Calculated properties

LaScNi2Sn2 [C2/m] by r2SCAN+rVV10 → N(E) within ~0.4 eV of E_F 0.515 states/eV per atom
Mn3Cr8Si5 [Pm-3m, no. 221] by DFT (PBEsol) (remark: doubtful) → N(E) within ~0.4 eV of E_F 1.121 states/eV per atom, spin polarisation near the Fermi level -38.61 %, max. atomic spin moment m_s 1.978 μ_B
MgMnPd6 [I4mm, no. 107], neutral manganese-on-magnesium antisite defect, 32-atom supercell by hybrid DFT (HSE06) (remark: doubtful: the cells may be in different spin or electronic states, so their differences needn't come from the stated change) → N(E) within ~0.4 eV of E_F 0.431 states/eV per atom, spin polarisation near the Fermi level -37.19 %, net spin magnetic moment per cell 27.1 μ_B
Hf4CN [I41md], O substituting for N, 1 in 6 by DFT (r2SCAN) → ΔE_sub -1.54 eV